Calculated properties

compound, functional, γ_int [J m-2]
VPt/3C-SiC(110) Schottky junction, r2SCAN, 2.18
Sc₃In/AlGaN₂(000-1) Schottky junction, r2SCAN, -3.23
WSi₂/N-terminated diamond(111) Schottky junction, r2SCAN, 5.53
ScGa/GaAs(001) Schottky junction, r2SCAN, -0.43
ScAs on AlSb(001), r2SCAN, 0.92
NiSi on In2AsP(110), r2SCAN, 1.17